HISS run on intermetallic YGa4Al in Pmma, neutral Al_i, 48 atoms/cell finished: density of states within about 0.4 eV of the Fermi level = 0.289 states/eV per atom
GGA-PBEsol run on intermetallic Ca2PtPd in Fm-3m finished: density of states within about 0.4 eV of the Fermi level = 0.274 states/eV per atom
HSE run on famatinite-type Cu3SbSe4, Pt_Sb, sublattice concentration 1/4 finished: density of states within about 0.4 eV of the Fermi level = 0.148 states/eV per atom
BEEF-vdW run on intermetallic VRh6Ga in P4/mmm, Ag_Rh (next to 8 Rh and 4 V), sublattice concentration 1/24 finished: density of states within about 0.4 eV of the Fermi level = 0.888 states/eV per atom
GGA-PBEsol run on intermetallic HfZrInAl in P4mm, Ge_Al, sublattice concentration 1/8 finished: density of states within about 0.4 eV of the Fermi level = 0.650 states/eV per atom
GGA-PBEsol run on intermetallic CaAg2Zn2 in I4/mmm, neutral Vac_Ag, 25 atoms/cell finished: density of states within about 0.4 eV of the Fermi level = 0.453 states/eV per atom
HISS run on intermetallic Ta2RuCo5 in Cmmm, Zr_Ta, sublattice concentration 1/8 finished: density of states within about 0.4 eV of the Fermi level = 0.283 states/eV per atom
WC run on intermetallic CaCu2Zn9 in P6/mmm, Al_Zn (8-fold site), sublattice concentration 1/27 finished: density of states within about 0.4 eV of the Fermi level = 0.247 states/eV per atom
rev-vdW-DF2 run on B1 zirconium(IV) carbide, Nb_Zr, sublattice concentration 1/16 finished: density of states within about 0.4 eV of the Fermi level = 0.176 states/eV per atom
r²SCAN run on strontium gold silicide SrAu3Si2 in P-1, Ga_Si (6-fold site), sublattice concentration 1/8 finished: density of states within about 0.4 eV of the Fermi level = 0.347 states/eV per atom
r²SCAN run on intermetallic La3Ru2Zn9 in C2/m, Y_La (17-fold site), sublattice concentration 1/6 finished: density of states within about 0.4 eV of the Fermi level = 0.598 states/eV per atom
GGA-PBEsol run on CaNi5In in C2/m, Ag substituting for Ni (6-fold site), 1 in 30 finished: density of states within about 0.4 eV of the Fermi level = 1.024 states/eV per atom, spin polarisation near the Fermi level = -17.36 %, net spin moment of the cell = 4.782 μB, largest spin moment on one atom = 0.299 μB
HSE run on Pd4Sr2PAs3 in P-4m2, neutral Pd_As (4-fold site), 40 atoms/cell finished: density of states within about 0.4 eV of the Fermi level = 0.423 states/eV per atom
OFR2 run on cubic perovskite MoBaO3 finished: density of states within about 0.4 eV of the Fermi level = 0.413 states/eV per atom
rVV10 run on VSn3S4Se4 in P2/m finished: density of states within about 0.4 eV of the Fermi level = 0.416 states/eV per atom, spin polarisation near the Fermi level = 32.21 %, largest spin moment on one atom = 0.736 μB
rVV10 run on intermetallic CoNiCu2 in P-6m2, Zn_Cu (next to 6 Cu and 6 Ni), Zn doping level: 6.25% finished: density of states within about 0.4 eV of the Fermi level = 0.963 states/eV per atom, spin polarisation near the Fermi level = -33.68 %, net spin moment of the cell = 12.55 μB, largest spin moment on one atom = 1.590 μB
r²SCAN run on intermetallic Ni2ZnAl2 in P-3m1, neutral Vac_Ni, 30 atoms/cell finished: density of states within about 0.4 eV of the Fermi level = 0.399 states/eV per atom
optB88-vdW run on CaIrGa4 in Pmma finished: density of states within about 0.4 eV of the Fermi level = 0.267 states/eV per atom
MVS run on Fe7Pt6Pd in P4/mmm finished: density of states within about 0.4 eV of the Fermi level = 0.623 states/eV per atom, spin polarisation near the Fermi level = -57.94 %, largest spin moment on one atom = 3.227 μB
r²SCAN+D3(BJ)-ATM+SOC run on W3NbS7Te in P3m1 finished: density of states within about 0.4 eV of the Fermi level = 0.219 states/eV per atom
r²SCAN+D3(BJ)-ATM run on intermetallic CaYAgIn in F-43m finished: density of states within about 0.4 eV of the Fermi level = 0.481 states/eV per atom
r²SCAN run on intermetallic Ti5WZn2 in I4/mmm, Nb_Ti (next to 8 Ti, 2 W and 4 Zn), sublattice concentration 1/20 finished: density of states within about 0.4 eV of the Fermi level = 1.191 states/eV per atom
r²SCAN run on intermetallic Pd3Au12In in P4/mmm, neutral In_Pd (site 1 of 2), 32 atoms/cell finished: density of states within about 0.4 eV of the Fermi level = 0.328 states/eV per atom
r²SCAN run on lanthanum iridium germanide La2IrGe3 in Fmmm finished: density of states within about 0.4 eV of the Fermi level = 0.424 states/eV per atom